First-principles data

[r²SCAN+D3(BJ)] NbTeS (P2/m, No. 10): D_calc = 6.054 g/cm^3, nearest-neighbor distance averaged over all atoms = 2.579 Å, mean Te–neighbor distance (3 nearest neighbors) = 2.800 Å, mean S–neighbor distance (3 nearest neighbors) = 2.469 Å